DFT results

When La substituting for Y (13-fold site) in MgY2 (space group P4/mmm) (1 in 16) is calculated with optPBE-vdW, the substitution energy is -0.01 eV. When AgScCs2F6 (space group Fm-3m, cubic) is calculated with DFT-r2SCAN, the B0 is 50 GPa. When a (010) slab of SnAg4Pd (space group C2/m, monoclinic) (film 6.4 angstroms in thickness) is calculated with DFT-PBEsol, the surface energy γ is 1.05 J/m2. When Al3Cu2Ca (space group P6/mmm, hexagonal) is calculated with DFT (LDA) (remark: doubtful), the density of states N(E) averaged over approximately EF ± 0.4 eV is 0.307 states/eV per atom.